Simulation summary

Compound; Space group; System; Theory; Result
Ba4ZnHgAsP3; P1; -; SevenNet-0 (machine-learned potential); K_0 31 GPa
Pd5PtGe3; Amm2; -; DFT-PBEsol; "N(E) within ~0.4 eV of E_F 0.233 states/eV per atom; G_VRH 47.12 GPa; Young's modulus (Voigt–Reuss–Hill average) 130.4 GPa; highest phonon frequency at q = 0 for the cell used in the calculation 243.0 cm-1; energy relative to the composition-weighted average of Pt2Ge and Pd2Ge in their P-62m forms -15.14 meV/atom; ν_H 0.383"
TeOS; P21/m; -; HSE06+D3; computed electronic band gap 2.51 eV
SrAuP; P-6m2; (11-20) surface, 8.5 Å film; DFT-r2SCAN; "mean NN distance 2.624 Å; film thickness t from the outermost nuclear positions 6.503 Å; smallest interatomic separation 2.371 Å"
Rb5K3Th2Se8; P1; -; DFT-PBEsol; formation enthalpy -1.34 eV atom⁻¹
Ga2AlNAs2; Cm; (010) surface, 7.5 Å film; DFT-HSE06; E_vac − E_CBM 3.54 eV
ordered Ge0.75Si0.25C; Cm; phosphorus substituting for carbon (site 3 of 3), 1 in 16; DFT-HSE06; "computed largest gap near E_F 0.374 eV; computed HOMO-LUMO gap 0.000 eV"
Zr2AgS4; I41/amd; tantalum substituting for zirconium, 1 in 8; DFT-HSE06; N(E) within ~0.4 eV of E_F 0.197 states/eV per atom